With r2SCAN meta-GGA, we obtain for a ScP contact to Ge (111) an interface energy of 0.26 J m-2. Calculations on amorphous Hf0.8Zr0.2O2 on monolayer MoTe2 with r2SCAN with hybrid band edges (remark: a learned potential made the glass; this method failed its lab check) yield a barrier height for electrons going from MoTe₂ to Hf₀.₈Zr₀.₂O₂ of 1.819 eV and a barrier height for holes going from MoTe₂ to Hf₀.₈Zr₀.₂O₂ of 2.875 eV.